Computed values

When Fe₅Si (space group P-3m1) is calculated with PET-OMat-S (machine-learned potential), the E_form is -0.20 eV per atom.